Calculated properties

| crystal | space group | system | functional | remark | result | measured |
|---|---|---|---|---|---|---|
| Mg5STe4 | R3m | - | PET-OMat-S (machine-learned potential) | - | atomic volume 32.1 Å3/atom | - |
| cubic Be2Au | Fd-3m | - | HSE | - | atomic volume 10.9 Å3/atom | - |
| monoclinic ZrS3 | P21/m | uniaxially strained by -1% along [100] | rVV10 | - | theoretical Eg (direct) 1.249 eV | unstrained ZrS3 (ZrSe3 type, P21/m): smallest direct gap 2.57 eV (single crystal, E perpendicular to b, optical absorption) |
| orthorhombic perovskite LaInO3 | - | - | PBEsol0 | - | theoretical bandgap energy 4.95 eV | - |
| tetragonal Ag2NiGeS4 | I-4 | - | r²SCAN | - | atomic volume 20.7 Å3/atom | - |
| triclinic RbLi2InBr5Cl | P1 | P = 2 GPa | r²SCAN | - | theoretical bandgap energy 3.65 eV | - |
| Ag2FeInO4 | C2/m | - | r²SCAN | - | atomic volume 13.6 Å3/atom | - |
| Ba2ZrS2Se2 | I4/mmm | - | r²SCAN | - | ΔHf -2.21 eV per atom | - |
| rhombohedral Li2NbAsO6 | R-3 | - | HSE | - | atomic volume 9.5 Å3/atom | - |
| WGe2 | I4/mmm | +1% biaxial strain in the (001) plane | HSE | - | lowest optical phonon frequency at Γ (imaginary shown as negative) 157.9 1/cm | - |
| B2 RhAl | - | (111) biaxial strain, ε = -1% | LDA | - | atomic volume 12.7 Å3/atom | - |
| tetragonal La5YAu4In2 | I4mm | - | r²SCAN | doubtful: the average over energy may be far from the value at the Fermi level itself, and can even change the other way | average DOS within approximately ±0.4 eV of the Fermi level 0.802 states/eV per atom | - |
| FeAl | Imma | at 6 GPa | PET-OMat-S (machine-learned potential) | - | lowest optical phonon frequency at Γ (imaginary shown as negative) 162.4 1/cm | - |
| PdPtAl4 | P4/mmm | - | GGA-PBEsol | doubtful | average DOS within approximately ±0.4 eV of the Fermi level 0.339 states/eV per atom | - |
| orthorhombic AuPd | Pmmn | - | GGA-PBEsol | - | λ 0.146; mean free path of electrons at 300 K 35.23 nm | - |
| Mg2PbSiPAs3 | P1 | - | r²SCAN | - | theoretical bandgap energy 0.88 eV | - |